compound; space group; case; functional; volume [Å³ per atom]
ScNbCo4; F-43m; +2% (110) biaxial strain; rMS-RPBEl; 13.0
AgBiO2; C2/m; -; MACE-MPA-0 (machine-learned potential); 19.7